Relaxed structures from a DFT study of a Ga vacancy near the interface of SiO2 on the polar faces of GaN

They can include metastable forms and reference structures, such as a clean host or a free molecule. Learned potentials proposed many of the starting structures, and made any amorphous part.

A periodic cell (Ga78H6N75O73Si33, charge +2, net moment 1 μB), relaxed in r2SCAN:
265
Lattice="11.4786 0 0 -0.4415 11.4701 0 0.483 -0.349 25.1699" pbc="T T T"
N 2.247 8.818 0.41
N 8.403 7.168 0.491
N 4.525 11.077 0.605
N 9.313 4.147 0.693
N 6.187 4.839 0.736
N 3.155 5.695 0.697
N 0.055 6.449 0.687
N 5.353 7.96 0.676
N 1.825 0.434 0.81
N 0.937 3.431 0.835
N 10.645 9.529 0.808
N 7.649 10.304 0.836
N 10.243 1.154 0.905
N 7.125 1.882 0.898
N 4.036 2.683 0.957
Ga 7.948 5.397 1.241
Ga 1.814 7.029 1.226
Ga 10.189 7.698 1.22
Ga 4.007 9.302 1.185
Ga 3.642 0.846 1.334
Ga 11.054 4.707 1.333
Ga 4.927 6.155 1.347
Ga 7.134 8.499 1.303
Ga 0.966 10.061 1.274
Ga 6.692 0.069 1.373
Ga 8.904 2.396 1.418
Ga 2.687 3.958 1.414
Ga 0.496 1.663 1.478
Ga 5.805 3.144 1.506
Ga 9.382 10.851 1.47
N 1.809 6.996 3.227
N 10.166 7.725 3.222
N 4 9.27 3.204
N 3.58 0.846 3.327
N 11.059 4.672 3.307
N 7.971 5.441 3.25
N 4.893 6.201 3.299
N 7.102 8.485 3.277
N 0.933 10.03 3.257
N 6.665 0.073 3.353
N 0.492 1.626 3.412
N 8.859 2.386 3.381
N 5.774 3.139 3.434
N 2.673 3.924 3.36
N 9.322 10.795 3.409
Ga 9.288 4.182 3.942
Ga 3.119 5.716 3.918
Ga 0.031 6.47 3.872
Ga 8.425 7.204 3.901
Ga 5.314 7.995 3.877
Ga 2.25 8.765 3.89
Ga 10.653 9.488 3.903
Ga 4.445 11.034 3.923
Ga 1.815 0.329 3.955
Ga 10.194 1.121 3.997
Ga 7.102 1.86 3.996
Ga 3.988 2.631 3.988
Ga 0.906 3.421 3.982
Ga 6.222 4.944 3.954
Ga 7.545 10.264 3.951
N 1.776 0.324 5.936
N 0.887 3.392 5.931
N 9.268 4.16 5.91
N 6.19 4.942 5.92
N 3.114 5.69 5.881
N 0.019 6.456 5.861
N 8.41 7.203 5.886
N 5.297 7.986 5.874
N 2.232 8.762 5.87
N 10.636 9.492 5.87
N 4.425 11.045 5.91
N 10.168 1.093 5.959
N 7.07 1.87 5.956
N 3.968 2.632 5.962
N 7.521 10.259 5.961
Ga 6.62 0.094 6.514
Ga 2.634 3.927 6.547
Ga 11.039 4.667 6.512
Ga 7.952 5.425 6.544
Ga 4.859 6.203 6.529
Ga 1.796 6.966 6.474
Ga 10.179 7.731 6.509
Ga 7.065 8.442 6.482
Ga 3.985 9.265 6.508
Ga 0.893 10.007 6.54
Ga 9.334 10.757 6.508
Ga 3.532 0.838 6.552
Ga 0.454 1.61 6.567
Ga 8.843 2.373 6.559
Ga 5.744 3.162 6.552
N 1.818 6.959 8.412
N 6.63 0.089 8.534
N 3.51 0.834 8.548
N 0.409 1.583 8.545
N 8.818 2.342 8.512
N 5.719 3.171 8.528
N 2.587 3.929 8.515
N 11.017 4.639 8.465
N 7.92 5.414 8.511
N 4.849 6.206 8.528
N 10.166 7.737 8.476
N 7.046 8.433 8.515
N 3.973 9.293 8.501
N 0.853 9.998 8.524
N 9.307 10.703 8.514
Ga 7.516 10.247 8.806
Ga 0.046 6.436 8.985
Ga 1.713 0.302 9.145
Ga 3.925 2.672 9.071
Ga 9.258 4.135 9.126
Ga 8.426 7.176 9.108
Ga 5.262 7.979 9.114
Ga 2.18 8.718 9.092
Ga 4.431 11.072 9.139
Ga 10.104 1.032 9.158
Ga 7.055 1.9 9.165
Ga 0.831 3.373 9.177
Ga 6.164 4.951 9.196
Ga 3.081 5.691 9.179
Ga 10.618 9.459 9.274
N 0.159 6.406 10.85
N 3.858 2.661 11.011
N 8.634 6.979 11.03
N 2.28 8.702 11.021
N 7.41 9.703 11.034
N 10.006 0.887 11.071
N 6.984 2.011 11.097
N 9.24 4.104 11.058
N 3.115 5.656 11.139
N 1.677 0.288 11.162
N 0.754 3.321 11.204
N 6.117 5.014 11.245
N 4.382 11.054 11.205
Ga 4.126 9.064 11.293
Ga 3.417 0.877 11.448
N 10.732 9.389 11.366
Ga 10.974 4.749 11.61
Ga 0.254 1.501 11.744
Ga 8.809 2.294 11.746
Ga 5.591 3.21 11.675
Ga 10.349 7.513 11.745
Ga 2.539 3.884 11.833
Ga 7.944 5.346 11.838
Ga 1.789 6.938 11.779
N 7.069 8.962 11.772
Ga 1.101 9.931 11.909
Ga 4.752 6.137 12.023
Ga 6.144 0.632 12.136
Ga 9.679 10.731 12.312
O 7.48 0.098 13.104
O 10.616 6.025 13.056
O 5.238 2.08 13.252
H 1.632 7.008 13.3
O 11.172 0.537 13.386
H 2.582 3.812 13.357
O 9.396 2.455 13.462
O 8.2 5.329 13.613
O 8.691 9.79 13.581
O 1.753 9.963 13.595
O 5.02 6.644 13.721
Si 9.605 5.694 14.305
Si 10.126 1.378 14.415
Si 7.66 10.794 14.38
Si 5.185 2.511 14.872
O 3.277 8.165 14.9
Si 2.567 9.62 14.941
O 6.227 3.752 14.976
O 3.806 10.69 15.01
O 9.085 0.371 15.128
Si 4.146 6.828 15.109
O 10.225 4.533 15.209
O 3.151 5.55 15.162
O 9.624 7.061 15.181
O 3.689 2.968 15.302
O 6.42 10.366 15.345
O 11.002 2.041 15.563
O 5.7 1.247 15.717
O 1.18 3.925 15.797
Si 2.762 4.178 15.918
Si 5.072 11.111 15.938
Si 11.126 3.553 16.115
O 7.546 5.937 16.075
O 1.639 9.694 16.247
Si 6.967 4.414 16.269
O 4.983 6.918 16.52
Si 8.656 7.092 16.474
O 8.286 8.653 16.741
O 8.09 3.385 16.797
O 10.605 9.966 16.883
O 5.812 4.584 17.391
O 3.011 4.325 17.472
Si 0.617 9.652 17.49
O 4.742 10.797 17.48
O 10.544 3.56 17.637
Si 9.149 9.759 17.583
O 8.212 11.063 17.798
Si 5.457 6.099 17.884
O 9.31 6.58 17.863
Si 8.999 3.333 18.159
O 0.646 8.195 18.229
O 1.069 10.816 18.532
O 6.797 6.63 18.663
O 8.783 1.936 18.926
Si 2.988 5.005 18.924
Si 5.12 -0.133 19.032
O 4.261 6.024 18.962
Si 8.195 0.439 19.127
Si 8.307 6.123 19.072
O 9.551 9.296 19.084
O 4.144 1.168 19.162
O 8.479 4.511 19.151
O 1.654 5.881 19.19
O 6.606 0.422 19.33
Si 1.115 7.37 19.56
O 3.16 3.732 19.88
Si 1.377 -0.036 20.032
O 4.206 10.079 19.971
O 1.793 1.524 20.132
Si 3.302 2.151 20.173
O 2.345 8.199 20.189
Si 9.637 10.195 20.443
O 8.361 11.183 20.45
O 11.343 -0.28 20.522
O 8.728 6.79 20.463
O 11.363 7.167 20.626
Si 3.015 9.475 20.926
O 1.921 10.66 21.051
Si 9.929 7.44 21.331
O 4.075 2.18 21.584
O 9.72 9.033 21.552
O 5.307 -0.017 22.342
O 3.276 8.944 22.456
Si 4.824 1.443 22.787
O 9.726 6.764 22.831
O 5.717 8.916 23.416
O 4.877 4.411 23.5
O 11.031 4.529 23.541
O 2.282 4.995 23.533
O 1.127 7.604 23.451
O 6.033 2.184 23.588
O 9.695 2.188 23.617
O 8.329 4.413 23.622
O 6.955 6.525 23.622
O 1.05 1.16 23.71
Si 2.273 8.679 23.725
O 7.737 -0.282 23.811
O 4.245 6.859 23.774
O 8.298 8.596 23.788
O 1.601 10.168 23.834
O 9.862 10.619 23.845
Ga 5.554 10.652 23.785
O 3.629 1.044 23.889
Ga 6.569 3.961 23.944
Ga 0.719 5.863 23.885
Si 8.517 7.009 23.899
Si 9.743 3.73 24.032
Ga 10.79 0.864 24.09
Si 3.73 5.333 24.062
Si 5.706 7.503 24.064
Si 2.259 0.256 24.207
Si 8.391 10.124 24.229
H 7.572 1.5 25.041
H 1.429 3.027 24.98
H 11.063 9.308 24.962
H 4.594 2.358 25.11

A periodic cell (Ga78H6N75O73Si33, net moment 1 μB), relaxed in r2SCAN:
265
Lattice="11.4786 0 0 -0.4415 11.4701 0 0.483 -0.349 25.1699" pbc="T T T"
N 2.249 8.82 0.402
N 8.408 7.172 0.482
N 4.53 11.077 0.599
N 9.317 4.148 0.68
N 6.191 4.838 0.724
N 3.158 5.694 0.688
N 0.057 6.449 0.68
N 5.357 7.962 0.667
N 1.827 0.434 0.806
N 0.94 3.431 0.831
N 10.649 9.532 0.8
N 7.654 10.308 0.821
N 10.247 1.156 0.898
N 7.13 1.883 0.888
N 4.04 2.683 0.949
Ga 7.952 5.399 1.245
Ga 1.817 7.028 1.232
Ga 10.194 7.702 1.229
Ga 4.011 9.302 1.194
Ga 3.646 0.846 1.344
Ga 11.057 4.707 1.34
Ga 4.931 6.155 1.348
Ga 7.138 8.503 1.308
Ga 0.968 10.061 1.286
Ga 6.697 0.072 1.382
Ga 8.907 2.398 1.424
Ga 2.691 3.957 1.419
Ga 0.499 1.664 1.487
Ga 5.809 3.143 1.508
Ga 9.385 10.852 1.475
N 7.976 5.445 3.236
N 1.812 6.999 3.217
N 10.169 7.729 3.214
N 4.004 9.273 3.193
N 6.668 0.075 3.343
N 3.584 0.847 3.321
N 11.061 4.675 3.3
N 4.897 6.202 3.286
N 7.106 8.489 3.262
N 0.935 10.033 3.254
N 0.495 1.628 3.409
N 8.863 2.389 3.375
N 5.778 3.14 3.424
N 2.676 3.925 3.353
N 9.324 10.798 3.401
Ga 3.123 5.72 3.924
Ga 0.033 6.475 3.885
Ga 8.427 7.209 3.911
Ga 5.32 7.997 3.887
Ga 2.255 8.767 3.9
Ga 10.654 9.492 3.919
Ga 4.45 11.035 3.937
Ga 1.82 0.331 3.97
Ga 10.195 1.122 4.011
Ga 7.104 1.86 4.008
Ga 3.993 2.633 3.999
Ga 0.909 3.424 3.991
Ga 9.29 4.187 3.954
Ga 6.227 4.947 3.96
Ga 7.546 10.265 3.967
N 1.782 0.329 5.934
N 0.888 3.396 5.927
N 9.27 4.167 5.904
N 6.198 4.946 5.904
N 3.114 5.695 5.867
N 0.02 6.463 5.854
N 8.412 7.21 5.869
N 5.305 7.989 5.851
N 2.239 8.768 5.858
N 10.637 9.499 5.87
N 7.521 10.264 5.942
N 4.43 11.047 5.901
N 10.17 1.096 5.958
N 7.072 1.871 5.951
N 3.972 2.635 5.957
Ga 6.624 0.092 6.542
Ga 11.04 4.675 6.526
Ga 4.865 6.211 6.538
Ga 1.8 6.976 6.485
Ga 10.172 7.736 6.531
Ga 7.066 8.445 6.518
Ga 3.999 9.262 6.532
Ga 9.324 10.758 6.531
Ga 3.542 0.837 6.572
Ga 0.456 1.614 6.581
Ga 8.843 2.381 6.571
Ga 5.75 3.171 6.563
Ga 2.638 3.935 6.557
Ga 7.954 5.44 6.566
Ga 0.9 10.008 6.555
N 1.822 6.973 8.405
N 6.626 0.092 8.532
N 0.41 1.59 8.546
N 8.817 2.352 8.508
N 5.723 3.179 8.52
N 2.589 3.934 8.507
N 11.02 4.649 8.463
N 7.923 5.426 8.505
N 4.849 6.198 8.487
N 10.164 7.745 8.473
N 7.048 8.434 8.487
N 3.992 9.284 8.481
N 0.866 10.005 8.519
N 9.299 10.712 8.515
N 3.52 0.835 8.55
Ga 7.505 10.231 8.863
Ga 0.05 6.456 8.996
Ga 3.932 2.68 9.076
Ga 9.251 4.153 9.143
Ga 2.224 8.732 9.112
Ga 1.72 0.306 9.15
Ga 10.097 1.04 9.163
Ga 7.05 1.905 9.168
Ga 0.834 3.386 9.187
Ga 6.166 4.974 9.207
Ga 3.094 5.708 9.179
Ga 8.421 7.187 9.21
Ga 5.269 7.961 9.221
Ga 4.431 11.035 9.178
Ga 10.624 9.464 9.274
N 0.16 6.424 10.853
N 3.863 2.687 11.007
N 2.291 8.718 11.013
N 7.282 9.883 10.966
N 10.002 0.905 11.073
N 6.981 2.039 11.095
N 9.241 4.099 11.06
N 3.134 5.688 11.121
N 8.53 7.106 11.08
N 1.683 0.303 11.163
N 0.767 3.336 11.2
N 6.118 5.055 11.228
N 4.373 11.064 11.205
N 10.735 9.405 11.338
Ga 3.427 0.9 11.439
Ga 10.97 4.766 11.595
Ga 0.259 1.515 11.735
Ga 5.595 3.269 11.679
Ga 10.254 7.503 11.665
Ga 4.112 9.026 11.658
N 7.031 9.073 11.683
Ga 8.809 2.332 11.75
Ga 2.562 3.939 11.822
Ga 7.967 5.453 11.789
Ga 1.787 6.954 11.76
Ga 4.804 6.347 11.942
Ga 1.097 9.925 11.88
Ga 6.141 0.644 12.092
Ga 9.674 10.733 12.267
O 10.644 5.984 13.063
O 7.414 0.236 13.2
O 5.207 2.108 13.24
H 2.567 3.854 13.349
H 1.662 6.997 13.287
O 11.18 0.525 13.379
O 9.406 2.442 13.476
O 8.632 9.841 13.524
O 8.209 5.285 13.588
O 1.744 9.932 13.588
O 5.013 6.48 13.76
Si 9.607 5.658 14.274
Si 10.136 1.355 14.408
Si 7.636 10.832 14.369
Si 5.165 2.51 14.85
O 3.321 8.154 14.903
Si 2.575 9.587 14.915
O 6.222 3.734 14.986
O 3.787 10.686 15.015
O 9.107 0.348 15.148
Si 4.156 6.789 15.104
O 10.194 4.52 15.245
O 9.615 7.03 15.166
O 3.674 2.975 15.302
O 3.092 5.574 15.265
O 6.421 10.373 15.364
O 11.003 2.018 15.571
O 5.663 1.248 15.718
O 1.16 3.911 15.828
Si 2.742 4.162 15.938
Si 5.06 11.111 15.923
Si 11.105 3.531 16.117
O 7.533 5.915 16.088
O 1.643 9.647 16.233
Si 6.959 4.391 16.267
O 4.991 6.9 16.532
Si 8.656 7.061 16.454
O 8.287 8.624 16.737
O 8.076 3.36 16.813
O 10.607 9.945 16.883
O 5.813 4.559 17.404
O 2.997 4.233 17.505
Si 0.624 9.627 17.469
O 4.733 10.792 17.474
Si 9.145 9.735 17.569
O 10.535 3.525 17.651
O 8.212 11.041 17.801
Si 5.456 6.077 17.88
O 9.303 6.558 17.857
Si 8.991 3.311 18.163
O 0.645 8.181 18.235
O 1.081 10.798 18.509
O 6.788 6.604 18.683
O 8.772 1.915 18.94
Si 2.985 4.971 18.923
Si 5.114 -0.145 19.019
O 4.253 5.992 18.956
Si 8.19 0.416 19.125
Si 8.305 6.103 19.066
O 9.542 9.27 19.074
O 4.145 1.161 19.161
O 8.481 4.491 19.162
O 1.652 5.859 19.181
O 6.603 0.398 19.334
Si 1.12 7.348 19.554
O 3.148 3.724 19.92
Si 1.377 -0.058 20.008
O 4.197 10.07 19.966
O 1.794 1.502 20.124
Si 3.3 2.138 20.174
O 2.353 8.171 20.187
Si 9.636 10.174 20.426
O 8.357 11.156 20.449
O 8.736 6.774 20.457
O 10.896 11.178 20.485
O 11.371 7.143 20.626
Si 3.011 9.456 20.921
O 1.904 10.63 21.035
Si 9.935 7.423 21.325
O 9.739 9.019 21.539
O 4.077 2.156 21.582
O 5.308 -0.033 22.349
O 3.273 8.934 22.452
Si 4.829 1.429 22.788
O 9.727 6.76 22.827
O 1.127 7.605 23.445
O 5.722 8.912 23.404
O 4.878 4.404 23.492
O 11.031 4.534 23.526
O 2.286 5.001 23.521
O 6.04 2.178 23.575
O 9.714 2.191 23.597
O 8.329 4.396 23.602
O 6.965 6.529 23.616
O 1.058 1.157 23.7
Si 2.274 8.679 23.73
O 7.741 -0.283 23.791
O 4.256 6.852 23.763
O 8.308 8.604 23.77
O 1.607 10.172 23.821
Ga 5.559 10.644 23.797
O 9.866 10.626 23.825
O 3.632 1.043 23.887
Ga 6.571 3.955 23.947
Ga 0.723 5.863 23.89
Si 8.523 7.019 23.899
Si 9.746 3.73 24.025
Ga 10.799 0.867 24.095
Si 3.735 5.331 24.06
Si 5.712 7.502 24.063
Si 2.263 0.255 24.21
Si 8.398 10.13 24.221
H 7.578 1.499 25.032
H 1.431 3.024 24.977
H 11.07 9.31 24.954
H 4.593 2.356 25.104

A periodic cell (Ga78H6N75O73Si33, charge +1, net moment 2 μB), relaxed in r2SCAN:
265
Lattice="11.4786 0 0 -0.4415 11.4701 0 0.483 -0.349 25.1699" pbc="T T T"
N 2.271 8.84 0.428
N 8.428 7.191 0.507
N 4.559 11.099 0.601
N 9.345 4.171 0.696
N 6.215 4.869 0.739
N 3.187 5.723 0.706
N 0.083 6.472 0.702
N 5.379 7.997 0.679
N 1.853 0.452 0.834
N 0.972 3.457 0.839
N 10.675 9.552 0.82
N 7.687 10.338 0.841
N 10.279 1.177 0.903
N 7.16 1.912 0.892
N 4.07 2.71 0.957
Ga 1.844 7.053 1.247
Ga 10.218 7.723 1.241
Ga 4.038 9.332 1.206
Ga 3.68 0.87 1.337
Ga 11.087 4.73 1.345
Ga 7.978 5.421 1.254
Ga 7.164 8.533 1.315
Ga 0.994 10.081 1.301
Ga 6.723 0.099 1.374
Ga 8.939 2.419 1.424
Ga 2.724 3.985 1.421
Ga 4.961 6.19 1.358
Ga 0.529 1.692 1.489
Ga 5.84 3.172 1.509
Ga 9.419 10.877 1.484
N 1.854 7.034 3.239
N 10.209 7.762 3.237
N 4.047 9.303 3.216
N 6.708 0.106 3.341
N 3.631 0.876 3.325
N 11.105 4.71 3.31
N 8.016 5.483 3.251
N 4.941 6.243 3.304
N 7.146 8.523 3.276
N 0.978 10.058 3.271
N 0.541 1.662 3.416
N 8.907 2.422 3.383
N 5.82 3.174 3.428
N 2.722 3.963 3.359
N 9.374 10.831 3.414
Ga 9.333 4.226 3.942
Ga 3.168 5.756 3.929
Ga 0.077 6.508 3.887
Ga 8.465 7.248 3.922
Ga 5.368 8.035 3.906
Ga 2.3 8.802 3.916
Ga 10.701 9.526 3.928
Ga 4.498 11.067 3.943
Ga 1.867 0.36 3.957
Ga 10.245 1.156 4.009
Ga 7.144 1.887 3.994
Ga 4.036 2.664 3.988
Ga 0.956 3.46 3.983
Ga 6.269 4.98 3.956
Ga 7.591 10.302 3.957
N 1.843 0.357 5.924
N 7.121 1.9 5.938
N 4.022 2.673 5.949
N 0.949 3.441 5.923
N 9.325 4.226 5.899
N 6.25 4.98 5.907
N 3.175 5.741 5.882
N 0.08 6.503 5.869
N 8.46 7.263 5.899
N 5.373 8.033 5.894
N 2.292 8.812 5.89
N 10.7 9.539 5.889
N 7.586 10.309 5.928
N 4.494 11.077 5.916
N 10.236 1.144 5.967
Ga 3.599 0.874 6.549
Ga 8.887 2.437 6.512
Ga 5.801 3.2 6.54
Ga 2.699 3.975 6.546
Ga 11.1 4.713 6.511
Ga 4.929 6.245 6.541
Ga 1.86 7.017 6.49
Ga 10.233 7.776 6.522
Ga 7.137 8.531 6.543
Ga 4.053 9.3 6.547
Ga 9.373 10.797 6.521
Ga 6.7 0.117 6.551
Ga 0.545 1.653 6.552
Ga 7.999 5.485 6.552
Ga 0.956 10.059 6.577
N 8.865 2.435 8.45
N 1.886 7.02 8.426
N 6.707 0.125 8.523
N 3.583 0.874 8.517
N 0.545 1.637 8.525
N 5.779 3.21 8.497
N 2.659 3.984 8.499
N 11.09 4.69 8.461
N 7.968 5.48 8.515
N 4.931 6.238 8.51
N 10.23 7.785 8.487
N 7.144 8.541 8.547
N 4.06 9.307 8.528
N 9.392 10.782 8.489
N 0.936 10.063 8.579
Ga 10.2 1.134 8.971
Ga 0.118 6.49 8.987
Ga 7.107 1.943 9.113
Ga 3.989 2.703 9.062
Ga 9.317 4.212 9.093
Ga 8.472 7.251 9.123
Ga 5.383 8.003 9.133
Ga 2.272 8.771 9.127
Ga 7.626 10.328 9.126
Ga 4.492 11.111 9.115
Ga 1.844 0.366 9.225
Ga 0.917 3.429 9.177
Ga 6.21 4.965 9.221
Ga 3.164 5.744 9.173
Ga 10.668 9.521 9.264
N 10.16 1.386 10.85
N 0.236 6.44 10.853
N 3.915 2.728 10.955
N 9.302 4.237 11.03
N 8.645 7.051 11.042
N 7.835 10.687 11.018
N 7.054 1.994 11.067
N 3.187 5.726 11.114
N 5.169 7.934 11.103
N 2.291 8.777 11.08
N 4.495 11.142 11.141
N 0.836 3.366 11.216
N 1.857 0.36 11.302
N 6.16 4.934 11.255
N 10.712 9.389 11.38
Ga 4.018 9.364 11.5
Ga 11.064 4.787 11.599
Ga 6.744 0.205 11.692
Ga 0.361 1.499 11.728
Ga 8.806 2.49 11.68
Ga 5.637 3.113 11.736
Ga 10.393 7.493 11.715
Ga 3.676 1.03 11.759
Ga 2.648 3.955 11.807
Ga 7.934 5.42 11.804
Ga 1.87 6.968 11.793
Ga 4.873 6.2 12.004
Ga 1.034 9.995 11.955
Ga 9.287 10.331 12.299
O 10.759 0.329 13.135
O 10.632 6.019 13.057
O 4.863 2.067 13.223
H 2.656 3.924 13.335
H 1.663 6.965 13.306
O 6.783 0.038 13.446
O 9.065 2.31 13.447
O 8.18 5.317 13.574
O 8.175 9.585 13.571
O 1.555 9.834 13.674
O 4.912 6.447 13.802
Si 9.857 1.192 14.281
Si 9.59 5.634 14.266
Si 7.285 10.67 14.436
Si 5.001 2.434 14.835
O 6.107 3.641 14.894
O 3.228 8.111 14.904
Si 2.447 9.526 14.974
O 3.624 10.654 14.996
O 8.88 0.179 15.059
O 10.144 4.385 15.091
Si 4.042 6.732 15.143
O 9.599 6.946 15.216
O 10.865 1.863 15.331
O 2.962 5.528 15.31
O 3.552 2.927 15.36
O 6.217 10.243 15.593
O 5.506 1.202 15.741
O 1.055 3.739 15.74
Si 10.999 3.349 15.975
Si 2.606 4.098 15.963
O 7.452 5.832 16.043
Si 4.855 11.074 15.973
Si 6.838 4.312 16.189
O 1.561 9.581 16.308
Si 8.568 6.972 16.457
O 4.889 6.851 16.555
O 7.953 3.28 16.734
O 8.2 8.532 16.722
O 10.514 9.876 16.878
O 5.679 4.48 17.313
O 10.418 3.334 17.498
O 2.779 4.174 17.538
Si 0.517 9.594 17.523
O 4.423 10.782 17.499
Si 9.047 9.653 17.552
O 8.11 10.955 17.758
Si 5.357 5.979 17.873
O 9.217 6.47 17.852
Si 8.884 3.197 18.072
O 0.555 8.16 18.3
O 0.942 10.792 18.543
O 6.705 6.463 18.676
O 8.655 1.821 18.867
Si 4.955 -0.166 19.039
Si 2.852 4.914 18.953
O 4.16 5.885 18.95
Si 8.062 0.331 19.068
O 8.431 4.376 19.098
Si 8.231 5.986 19.059
O 9.441 9.206 19.062
O 6.474 0.335 19.244
O 4.021 1.151 19.239
O 1.545 5.827 19.22
Si 1.041 7.317 19.604
O 3.001 3.683 19.966
O 4.089 10.053 20.007
Si 1.245 -0.105 20.063
O 1.677 1.447 20.231
O 2.297 8.102 20.239
Si 3.174 2.109 20.256
Si 9.499 10.116 20.414
O 8.212 11.087 20.405
O 8.674 6.644 20.453
O 10.758 11.119 20.521
O 11.293 7.13 20.67
Si 2.92 9.415 20.95
O 1.766 10.543 21.064
Si 9.834 7.369 21.321
O 9.563 8.955 21.522
O 3.986 2.165 21.647
O 5.338 0.007 22.331
O 3.254 8.945 22.479
Si 4.826 1.447 22.801
O 9.681 6.739 22.837
O 5.729 8.933 23.397
O 4.896 4.442 23.5
O 11.048 4.554 23.54
O 2.303 5.018 23.547
O 1.119 7.624 23.484
O 6.034 2.209 23.581
O 9.738 2.204 23.617
O 8.343 4.405 23.625
O 6.961 6.54 23.643
O 1.09 1.177 23.72
O 7.764 -0.266 23.807
O 4.258 6.886 23.786
O 8.307 8.613 23.82
Si 2.272 8.69 23.764
O 9.889 10.633 23.828
Ga 5.579 10.668 23.777
O 3.672 1.011 23.931
Ga 0.738 5.878 23.905
Si 8.517 7.027 23.929
O 1.6 10.179 23.865
Si 9.766 3.746 24.037
Ga 6.583 3.982 23.953
Ga 10.827 0.876 24.092
Si 3.752 5.36 24.074
Si 5.719 7.532 24.073
Si 2.282 0.261 24.238
Si 8.421 10.147 24.237
H 7.612 1.53 25.035
H 1.464 3.052 24.985
H 11.1 9.327 24.973
H 4.633 2.385 25.111
